Computed values

PET-MAD-S 1.6 (machine-learned potential) run on TiIrCu4 (F-43m) finished: vL (polycrystal) = 5.237 km/s, transverse sound velocity vt of the polycrystalline aggregate = 2.833 km/s, Debye temperature from elastic wave velocities = 406.1 K
r2SCAN run on ordered Ge₀.₂₅Si₀.₇₅ (P3m1), +2.4% biaxial strain in the (0001) plane finished: strain-induced change in total energy = 16.20 meV atom⁻¹, direction-averaged in-plane stress σip (positive for tension) = 5.067 GPa
PBEsol run on Ir₂Ti₆Ta₃Hf (R3m) finished: density of states N(E) averaged over approximately EF ± 0.4 eV = 0.903 states/eV per atom, Voigt–Reuss–Hill shear modulus = 74.25 GPa, VRH-averaged elastic modulus E = 195.7 GPa, maximum phonon frequency at Γ (simulation cell) = 412.6 cm⁻¹, E_mix (ref. Ta₂Ti₃Ir and Hf₂Ti₃Ir, both R-3m) = 2.436 meV atom⁻¹, polycrystalline Poisson's ratio ν (Hill average) = 0.318
PET-MAD-S 1.6 (machine-learned potential) run on ordered InP₀.₇₅Sb₀.₂₅ (Pmm2) finished: E_f = -0.31 eV/atom
LDA run on Li2MgGeTe4 (I-4), -1% biaxial strain in the (001) plane finished: strain-induced change in total energy = 0.466 meV atom⁻¹, direction-averaged in-plane stress σip (positive for tension) = -0.253 GPa
rSCAN run on Ga₃Al₂P₃Se₃ (Pm) finished: E_mix (ref. Ga₅P₃Se₃ and Al₅P₃Se₃, both Pmm2) = -2.909 meV atom⁻¹
LAK run on ordered Mg₀.₅Zn₀.₅Te (P-4m2) finished: calculated minimum direct band gap = 2.433 eV
r2SCAN run on Be₂ZnMgSe₄ (I-4) finished: volumetric mass density = 4.278 g cm⁻³, mean nearest-neighbor separation = 2.314 angstrom, unit-cell edge length a = 5.534 angstrom, unit-cell edge length c = 10.74 angstrom, average distance d_avg from Mg to the 4 nearest atoms = 2.541 angstrom, average distance d_avg from Zn to the 4 nearest atoms = 2.467 angstrom